Computed values

Mn2Pd5Pt5 (C2/m) by r2SCAN meta-GGA → mean Bader charge (Mn) 1.07 e, mean Bader charge (Pd) -0.04 e, mean Bader charge (Pt) -0.38 e
TiTaMo (C2/m) by r2SCAN meta-GGA → mean Bader charge (Ti) 1.08 e, mean Bader charge (Ta) -0.07 e, mean Bader charge (Mo) -1.02 e
SrLa3Bi4 (P2/c) by r2SCAN+rVV10 → mean Bader charge (Sr) 1.39 e, mean Bader charge (La) 1.55 e, mean Bader charge (Bi) -1.51 e
CsAl3(Se2O5)3(SeO3)2 (P-62c) by r2SCAN meta-GGA → mean Bader charge (Cs) 0.93 e, mean Bader charge (Al) 2.61 e, mean Bader charge (Se) 2.10 e, mean Bader charge (O) -1.22 e
AgBiO2 (C2/m) by r2SCAN meta-GGA → mean Bader charge (Ag) 0.51 e, mean Bader charge (Bi) 1.89 e, mean Bader charge (O) -1.20 e
TmMo6Se8 Chevrel phase by r2SCAN meta-GGA → mean Bader charge (Tm) 1.95 e, mean Bader charge (Mo) 0.81 e, mean Bader charge (Se) -0.85 e
Ag5Al2F12 (C2/m) by r2SCAN meta-GGA → mean Bader charge (Ag) 0.90 e, mean Bader charge (Al) 2.63 e, mean Bader charge (F) -0.81 e
Ba2InTeS5 (Cmc2_1) by r2SCAN+rVV10 → mean Bader charge (Ba) 1.50 e, mean Bader charge (In) 1.29 e, mean Bader charge (Te) 0.91 e, mean Bader charge (S) -1.04 e
CsBiP2S6 (P2_1) by r2SCAN+rVV10 → mean Bader charge (Cs) 0.83 e, mean Bader charge (Bi) 1.44 e, mean Bader charge (P) 1.36 e, mean Bader charge (S) -0.83 e
ScMgAu (P6_3/mmc) by r2SCAN meta-GGA → mean Bader charge (Sc) 1.56 e, mean Bader charge (Mg) 1.44 e, mean Bader charge (Au) -2.98 e
MnPtAuZn (I-4m2) by r2SCAN meta-GGA → mean Bader charge (Mn) 1.02 e, mean Bader charge (Pt) -0.92 e, mean Bader charge (Au) -0.67 e, mean Bader charge (Zn) 0.58 e
AgTaTe4 (P-1) by r2SCAN+rVV10 → mean Bader charge (Ag) 0.17 e, mean Bader charge (Ta) 1.32 e, mean Bader charge (Te) -0.37 e
RbCuO (I4/mmm) by r2SCAN meta-GGA → mean Bader charge (Rb) 0.81 e, mean Bader charge (Cu) 0.42 e, mean Bader charge (O) -1.23 e
Sr3Ag9Zn2 (Immm) by r2SCAN meta-GGA → mean Bader charge (Sr) 1.40 e, mean Bader charge (Ag) -0.47 e, mean Bader charge (Zn) 0.03 e
Pd5GaAs (P4/mmm) by r2SCAN meta-GGA → mean Bader charge (Pd) -0.17 e, mean Bader charge (Ga) 0.69 e, mean Bader charge (As) 0.15 e
La5AlTe4 (I4/m) by r2SCAN+rVV10 → mean Bader charge (La) 1.46 e, mean Bader charge (Al) -1.65 e, mean Bader charge (Te) -1.41 e
ordered Ta3W1.5Mo0.5 (P2_1/m) by r2SCAN meta-GGA → mean Bader charge (Ta) 0.48 e, mean Bader charge (W) -0.77 e, mean Bader charge (Mo) -0.58 e
CrRh2Pd (P4/mmm) by r2SCAN meta-GGA → mean Bader charge (Cr) 0.89 e, mean Bader charge (Rh) -0.40 e, mean Bader charge (Pd) -0.10 e
CuFeSe4 (P2/m) by r2SCAN meta-GGA → mean Bader charge (Cu) 0.54 e, mean Bader charge (Fe) 0.93 e, mean Bader charge (Se) -0.37 e
C18H48GeSi3Sn (R3) by r2SCAN+rVV10 → mean Bader charge (Sn) 1.21 e, mean Bader charge (Ge) -0.69 e, mean Bader charge (Si) 2.36 e, mean Bader charge (C) -0.44 e, mean Bader charge (H) 0.01 e
chromium diantimonide (C2/c) by r2SCAN meta-GGA → mean Bader charge (Cr) 0.74 e, mean Bader charge (Sb) -0.37 e
Ba3Al2Ge2 (C2/m) by r2SCAN meta-GGA → mean Bader charge (Ba) 1.16 e, mean Bader charge (Al) -0.17 e, mean Bader charge (Ge) -1.57 e
Y3Au4Ga2 (C2/m) by r2SCAN meta-GGA → mean Bader charge (Y) 1.79 e, mean Bader charge (Au) -1.33 e, mean Bader charge (Ga) -0.04 e
V4SiAs2 (I4/mcm) by r2SCAN meta-GGA → mean Bader charge (V) 0.88 e, mean Bader charge (Si) -1.19 e, mean Bader charge (As) -1.18 e
V12Si3As (Pmmm) by r2SCAN meta-GGA → mean Bader charge (V) 0.49 e, mean Bader charge (Si) -1.46 e, mean Bader charge (As) -1.52 e
BaSr2In4 (Immm) by r2SCAN meta-GGA → mean Bader charge (Ba) 1.21 e, mean Bader charge (Sr) 1.31 e, mean Bader charge (In) -0.96 e
Ba3P2Se8 (P2_1/c) by r2SCAN+rVV10 → mean Bader charge (Ba) 1.49 e, mean Bader charge (P) 0.52 e, mean Bader charge (Se) -0.69 e
CsTlGa2Br8 (R-3) by r2SCAN+rVV10 → mean Bader charge (Cs) 0.87 e, mean Bader charge (Tl) 0.73 e, mean Bader charge (Ga) 1.40 e, mean Bader charge (Br) -0.55 e
CaAu3In3 (Pmmn) by r2SCAN meta-GGA → mean Bader charge (Ca) 1.48 e, mean Bader charge (Au) -1.01 e, mean Bader charge (In) 0.51 e
VMn6Ga3 (P21/m) by r2SCAN meta-GGA → mean Bader charge (V) 0.57 e, mean Bader charge (Mn) 0.17 e, mean Bader charge (Ga) -0.52 e
SrHo2CuO5 (Pnma) by r2SCAN+U → mean Bader charge (Sr) 1.61 e, mean Bader charge (Ho) 2.14 e, mean Bader charge (Cu) 1.07 e, mean Bader charge (O) -1.39 e
dimanganese trisulfide (C2/m) by r2SCAN meta-GGA → mean Bader charge (Mn) 1.35 e, mean Bader charge (S) -0.90 e